Calculated properties

DFT-PBEsol run on AsNbO4 in Cmmm (remark: doubtful) finished: mean electronic relative permittivity = 15.64, long-wavelength refractive index (mean over directions) = 3.955